{"formula": "CrCoNi3", "sg": "Cm", "xc": "HSE12s", "remark": "doubtful", "atomic volume [Å3/atom]": 13.7}
{"formula": "P1 Se2 Ti1 Zr1", "sg": "P2/m, monoclinic", "xc": "HSE06+D3(BJ)", "atomic volume [Å3/atom]": 19.3}